| formula | symmetry | method | result |
|---|---|---|---|
| Mn2Ni3Si3 | P2_1/m | DFT-r2SCAN | maximum magnetic moment on an individual atom 3.46 μB; magnetization 0.74 T; Fermi-level spin polarization magnitude 13 %; energy of the lowest non-ferromagnetic order relative to the ferromagnetic state 13 meV per magnetic atom |
| Ti2Ni3Bi3 | C2/m | r²SCAN+rVV10 | formation enthalpy -0.3 eV/atom |
| Hf2O3Se | C2/m | r²SCAN+rVV10 | cell volume per atom 15 A^3/atom |
| In2W2O5 | P21/c | r²SCAN+rVV10 | cell volume per atom 15 A^3/atom |